Computed values

Compound	Symmetry	Method	Bader charge on Ir [e]
In₇Ir₂Y	I4/mmm	r2SCAN	-1.37